DFT results

Sc4CP2 (010) (space group Pbam) (d_slab = 5.2 Å) was studied in vdW-DF3-opt2, where its average DOS within approximately ±0.2 eV of the Fermi level equals 1.127 states/eV per atom.
Within HSEsol, the (100) surface of Co-Au-Zn compound CoAu2Zn5 (space group I4/mmm) (d_slab = 5.9 Å) is found to have an average DOS within approximately ±0.2 eV of the Fermi level of 0.274 states/eV per atom.
The (10-11) surface of Pd2Te3 (space group R-3c) (8.6 Å film) was studied in MGGAC, where its average DOS within approximately ±0.2 eV of the Fermi level equals 0.478 states/eV per atom.
Within LDA, the (110) surface of IrRhCoAl3 (space group P4mm) (6.2 Å film) is found to have an average DOS within approximately ±0.2 eV of the Fermi level of 0.683 states/eV per atom and a maximum local spin moment of 0.000 μ_B.
Within PBEsol, the (101) surface of La2Sb (space group P4/nmm) (8.2 Å film) is found to have an average DOS within approximately ±0.2 eV of the Fermi level of 1.448 states/eV per atom.
The (110) surface of Y-Zn-In compound Y2ZnIn (space group Fm-3m) (d_slab = 5.1 Å) was studied in HSE06, where its average DOS within approximately ±0.2 eV of the Fermi level equals 0.723 states/eV per atom.
the Zr-Cd compound ZrCd3 (space group Pm-3m) was studied in LDA, where its average DOS within approximately ±0.2 eV of the Fermi level equals 0.820 states/eV per atom and its average Fermi velocity equals 3.887 10⁵ m/s.
The (11-20) surface of Y-Ni-Ga compound YNi2Ga (space group P63/mmc) (d_slab = 10.2 Å) was studied in PBEsol, where its average DOS within approximately ±0.2 eV of the Fermi level equals 0.654 states/eV per atom.
Within LDA, the (101) surface of CaSc4Zn5 (space group P4/mmm) (9.9 Å film) is found to have an average DOS within approximately ±0.2 eV of the Fermi level of 1.089 states/eV per atom.
Within vdW-DF, the (110) surface of CrFeCoGa (space group F-43m) (4.0 Å film) (remark: doubtful) is found to have an average DOS within approximately ±0.2 eV of the Fermi level of 1.203 states/eV per atom and a maximum local spin moment of 0.981 μ_B.
β1-trinickel silicide was studied in SCAN+rVV10, where its average DOS within approximately ±0.2 eV of the Fermi level equals 0.542 states/eV per atom and its average Fermi velocity equals 1.575 10⁵ m/s.
Within r2SCAN, the (100) surface of Mg-Co-Zn compound MgCoZn12 (space group C2/m) (d_slab = 10.4 Å) is found to have an average DOS within approximately ±0.2 eV of the Fermi level of 0.281 states/eV per atom.
The (101) surface of W-Mo compound WMo6 (space group I4/mmm) (d_slab = 9.3 Å) was studied in r2SCAN, where its average DOS within approximately ±0.2 eV of the Fermi level equals 0.707 states/eV per atom.
Within MS-B86bl, the (100) surface of Sr-Cu-Ga-Al compound SrCuGa2Al (space group I-4m2) (d_slab = 6.3 Å) (remark: doubtful) is found to have an average DOS within approximately ±0.2 eV of the Fermi level of 0.442 states/eV per atom.
The (100) surface of Cu2In2Sb (copper indium antimonide) (space group C2/m) (d_slab = 4.3 Å) was studied in HSE06, where its average DOS within approximately ±0.2 eV of the Fermi level equals 0.638 states/eV per atom.
Within r2SCAN, a thin (10-10)-oriented layer of Y3PSe2 (roughly 14 Å in thickness, a {211} face of the cubic parent, outermost yttrium substituted with indium) is found to have an average DOS within approximately ±0.2 eV of the Fermi level of 0.208 states/eV per atom.
The (110) surface of BaMg3Ga2 (space group C2/m) (8.8 Å film) was studied in PBEsol, where its average DOS within approximately ±0.2 eV of the Fermi level equals 0.658 states/eV per atom.
The (110) surface of Ti-Mo-Ru compound Ti2Mo2Ru (space group I4/mmm) (d_slab = 8.7 Å) was studied in r2SCAN, where its average DOS within approximately ±0.2 eV of the Fermi level equals 0.690 states/eV per atom.
Within r2SCAN, the (001) surface of Ba4PtP (barium platinum phosphide) (space group C2/c) (d_slab = 9.5 Å) is found to have an average DOS within approximately ±0.2 eV of the Fermi level of 0.834 states/eV per atom.
Within r2SCAN, the Ta-Mo compound Ta2Mo (space group P4/nmm) is found to have an average DOS within approximately ±0.2 eV of the Fermi level of 0.857 states/eV per atom.
the Nb-W compound NbW (space group P4/nmm) was studied in LDA, where its average DOS within approximately ±0.2 eV of the Fermi level equals 0.598 states/eV per atom.
The (110) surface of W-Rh-Zn compound W4Rh5Zn (space group P4/mmm) (d_slab = 5.8 Å) was studied in PBEsol, where its average DOS within approximately ±0.2 eV of the Fermi level equals 0.908 states/eV per atom.
Within TASK, the (110) surface of Cr-Ir compound CrIr (space group P4/mmm) (d_slab = 13.1 Å) (remark: doubtful: the cells may be in different spin or electronic states, so their differences needn't come from the stated change) is found to have an average DOS within approximately ±0.2 eV of the Fermi level of 0.849 states/eV per atom.
The (11-20) surface of Nb2VWC3 (niobium vanadium tungsten carbide) (space group R3m) (d_slab = 7.7 Å) was studied in BEEF-vdW, where its average DOS within approximately ±0.2 eV of the Fermi level equals 0.541 states/eV per atom.